At the PBEsol level, the (100) face of LaIr2B2C [I4/mmm] (film thickness 9.6 Å) shows an electron work function of 4.2 eV. At the HSE06 level, N_i^0 in PdAg [P-6m2] (36 atoms per supercell) shows a N(E) within ~0.4 eV of EF of 0.311 states/eV per atom.